DFT results

compound  method  remark  W_sep [J/m²]
Σ97 (5 5 12)[1-10] symmetric tilt grain boundary in bcc Mo  DFT-r2SCAN  not checked against measurements  4.81